{"formula": "Ag at the fcc Rh Σ5 (310)[001] symmetric tilt GB", "case": "0.91 nm² per solute atom", "xc": "RPBE", "remark": "the same calculation in r2SCAN missed its lab check", "minimum segregation energy over all sites, relative to a substitutional site in bulk Rh (negative if bound) [eV]": -0.71}